First-principles data

triclinic ZnPSe₂S in P1̄, triclinic by HSE06+D3 => volumetric mass density 4.280 g/cm3, ⟨dNN⟩ 2.196 Å, lattice parameter a 6.107 Å, unit-cell parameter b 6.190 Å, lattice constant c 7.595 Å, average S nearest-neighbor distance 2.015 Å